{"formula": "fluorinated (110)-oriented rutile SnO2 with surface F densities of 4.7 nm⁻² (terminal) and 4.7 nm⁻² (bridging)", "case": "surface O atom (bonded to 3 Sn; 3.3 Å below the surface's top heavy atom; one of 6 alike)", "xc": "r2SCAN+rVV10", "shortest O-Sn bond distance [Å]": 2.03, "maximum O–Sn bond length [Å]": 2.06}